First-principles data

LuTi2InC (space group P4/mmm) was studied in PBEsol, where its E_form equals -0.54 eV atom⁻¹.
ordered La3NSe1.5S0.5 (space group C2) was studied in r2SCAN-L (remark: doubtful: it includes the strain energy of another functional's geometry), where its E_form equals -1.92 eV atom⁻¹.
Within r²SCAN, ordered Sc2In0.5Al0.5 (space group P-6m2) is found to have an E_form of -0.43 eV atom⁻¹.
In2GaP3 (space group R3) was studied in PBEsol, where its E_form equals -0.25 eV atom⁻¹.
TaMoPt6 (space group P-6m2) was studied in r²SCAN, where its E_form equals -0.50 eV atom⁻¹.
Within WC, K2PtS2 (space group Immm) is found to have an E_form of -1.05 eV atom⁻¹.
Cd6S5Se (space group P-3m1) was studied in MACE-MPA-0 (machine-learned potential), where its E_form equals -0.50 eV atom⁻¹.
Within HSE06, Mg4NbO5 (space group I4/m) is found to have an E_form of -2.28 eV atom⁻¹.
Within r²SCAN, Na2LiTaO4 (space group Cm) is found to have an E_form of -2.49 eV atom⁻¹.
Within r²SCAN, La10PN (space group P2/m) is found to have an E_form of -0.49 eV atom⁻¹.
Cd2HgS3 (space group Imm2) was studied in PBEsol, where its E_form equals -0.47 eV atom⁻¹.
Bi3SbO2Te4 (space group Cm) was studied in r²SCAN, where its E_form equals -0.49 eV atom⁻¹.
Within optB88-vdW, CaCoRuGe2 (space group I-4m2) is found to have an E_form of -0.48 eV atom⁻¹.
CsKPbF6 (space group P312) was studied in r²SCAN, where its E_form equals -2.61 eV atom⁻¹.
Within MACE-MPA-0 (machine-learned potential), Mg3Zn3GeO8 (space group C2/m) is found to have an E_form of -2.09 eV atom⁻¹.
Within r2SCAN+rVV10+SOC, ordered SnZnSe0.5Te1.5 (space group R3m) (remark: doubtful: it includes the strain energy of another functional's geometry) is found to have an E_form of -0.28 eV atom⁻¹.
ZrSc3Fe2Pd2 (space group I4mm) was studied in r²SCAN, where its E_form equals -0.43 eV atom⁻¹.
Within r²SCAN, CaRu2GeP (space group I4mm) is found to have an E_form of -0.83 eV atom⁻¹.
LiClF (space group I4/mmm) was studied in PET-MAD-S 1.6 (machine-learned potential), where its E_form equals -1.94 eV atom⁻¹.
Measurements on GeO2 (phase not stated) find a formation enthalpy of -580 kJ/mol (298 K). GeO2 (space group P21/c) was studied in MACE-MPA-0 (machine-learned potential), where its E_form equals -1.79 eV atom⁻¹.
CuAgMnSiTe4 (space group I-4) was studied in PBEsol, where its E_form equals -0.01 eV atom⁻¹.
LiFeBr4 (space group I-4) was studied in SCAN+rVV10 (remark: doubtful: it relaxed to a cell whose proportions differ from the given one's by over 8%), where its E_form equals -1.21 eV atom⁻¹.
Within rMS-RPBEl, Ti3NbMoSi3 (space group P4mm) (remark: doubtful: it includes the strain energy of another functional's geometry) is found to have an E_form of -0.32 eV atom⁻¹.
ordered AuGaSe0.5S1.5 (space group Cm) was studied in PBEsol, where its E_form equals -0.36 eV atom⁻¹.